r2SCAN predicts that Mn at the Σ9 (221)[1-10] symmetric tilt grain boundary in fcc Cu (substituting on the most open Cu site, one solute atom per 0.77 nm²) (remark: this method missed its lab check) has a segregation energy from a substitutional site in bulk Cu (negative if bound) of -0.11 eV.
r2SCAN predicts that Co at the Cu(111)/TiN(111) coincidence interface with Ti-terminated TiN (substituting for Cu 1.1 Å from the interface plane, one solute atom per 0.66 nm², matched at 4:3 surface cells, rotated by 30°, TiN strained by -2.4% and -2.4%) (remark: not checked against measurements; an idealized interface, with no sites tried inside the TiN) has a segregation energy from a substitutional site in bulk Cu (negative if bound) of -0.20 eV.
RPBE predicts that Ag at the Cu(111)/α-Al2O3(0001) coincidence interface with Al-terminated α-Al2O3 (one solute atom per 0.72 nm², matched at 13:4 surface cells, rotated by 13.9°, Al2O3 strained by -4.2% and -4.2%) (remark: not checked against measurements; an idealized interface, with no sites tried inside the Al2O3; the cell's two interfaces act on each other across the thin layer) has a segregation energy from a substitutional site in bulk Cu (negative if bound) (most stable site) of -0.56 eV.